First-principles data

When Mo(CO)6 adsorbed on a full inhibitor layer of butyltrihydroxysilane (bound by Si(nBu)(OH)3 + H* → SiC4H11O2* + H2O; 2.8 per nm²) on a-SiO2 with a surface OH coverage of 4.1 per nm² (supercell area of 1.45 nm²) is calculated with HSE06-D3(BJ)//r2SCAN+rVV10 (remark: not checked against measurements; one patch of a glass that a learned potential made; the slab has a lower form), the molecular adsorption energy (negative if bound) is -0.71 eV.

We ran rev-vdW-DF2//r2SCAN+rVV10 on tetrakis(dimethylamido)hafnium adsorbed on a full inhibitor layer of (dimethylamino)trimethylsilane (bound by SiMe3(NMe2) + H* → SiC3H9* + C2H7N; 3.4 per nm²), less one molecule per cell, on a-TiO2 with a surface OH coverage of 4.1 per nm² (supercell area of 1.46 nm²) (remark: not checked against measurements; one patch of a glass that a learned potential made) and found that its molecular adsorption energy (negative if bound) is -0.81 eV.

When HfCl4 adsorbed on a full inhibitor layer of acetylacetone (enol) (bound by Hacac → C5H7O2* + ½ H2; 2.5 per nm²) on clean Ru(0001) surface (supercell area of 1.57 nm²) is calculated with rev-vdW-DF2//r2SCAN+rVV10 (remark: not checked against measurements), the molecular adsorption energy (negative if bound) is -0.99 eV.

We ran rev-vdW-DF2//r2SCAN+rVV10 on HfCl4 adsorbed on a full inhibitor layer of aniline (bound by aniline → C6H6N* + ½ H2; 2.6 per nm²), less one molecule per cell, on clean Mo(110) surface (supercell area of 1.54 nm²) (remark: not checked against measurements) and found that its molecular adsorption energy (negative if bound) is -2.52 eV.

We ran HSE06-D3(BJ)//r2SCAN+rVV10 on p-toluidine adsorbed on amorphous HfO2 with 6.7 OH per nm² (1.19 nm² cell) (remark: not checked against measurements; one patch of a glass that a learned potential made) and found that its molecular adsorption energy (negative if bound) is -1.70 eV.

When HfCl4 adsorbed on a full inhibitor layer of pyrrole (bound by pyrrole → C4H4N* + ½ H2; 4.7 per nm²), less one molecule per cell, on clean W(110) surface (supercell area of 1.48 nm²) is calculated with r2SCAN+rVV10 (remark: not checked against measurements), the molecular adsorption energy (negative if bound) is -1.55 eV.

We ran optB88-vdW//r2SCAN+rVV10 on tetrakis(tert-butoxo)hafnium adsorbed on a full inhibitor layer of acetic acid (bound by AcOH + NH2* → C2H3O2* + NH3; 4.3 per nm²) on amorphous Si3N4 film surface with NH2 and NH site densities of 4.3 and 4.3 nm⁻², respectively (supercell area of 1.16 nm²) (remark: not checked against measurements; crowded by its periodic images; one patch of a glass that a learned potential made; the slab has a lower form) and found that its molecular adsorption energy (negative if bound) is -1.34 eV.

We ran optB88-vdW//r2SCAN+rVV10 on (cyclopentadienyl)tris(dimethylamido)hafnium adsorbed on a full inhibitor layer of benzotriazole (bound by benzotriazole → C6H4N3* + ½ H2; 4.7 per nm²), less one molecule per cell, on clean Cu(111) surface (supercell area of 1.48 nm²) (remark: not checked against measurements) and found that its molecular adsorption energy (negative if bound) is -1.05 eV.

We ran optB88-vdW//r2SCAN+rVV10 on RuO4 adsorbed on a full inhibitor layer of thiophene (bound by thiophene → C4H3S* + ½ H2; 3.9 per nm²), less one molecule per cell, on pristine TiN(100) (supercell area of 1.78 nm²) (remark: not checked against measurements; its electronic state is in doubt) and found that its molecular adsorption energy (negative if bound) is -4.39 eV.

We ran HSE06-D3(BJ)//r2SCAN+rVV10 on H2 adsorbed on amorphous Al2O3 (7.2 OH per nm²) with Ru(tmm)(CO)3 chemisorbed as O-Ru(CO)3(tmm·H)* via H transfer from O-H* to the tmm ligand (supercell area of 1.11 nm²) (remark: not checked against measurements; one patch of a glass that a learned potential made; the precursor's own reaction is doubtful; the slab has a lower form) and found that its molecular adsorption energy (negative if bound) is -0.14 eV.

We ran rev-vdW-DF2//r2SCAN+rVV10 on AsH3 adsorbed on p(2×2) asymmetric-dimer structure of clean Si(100) (supercell area of 1.18 nm²) (remark: this method missed its lab check on desorption) and found that its molecular adsorption energy (negative if bound) is -0.85 eV.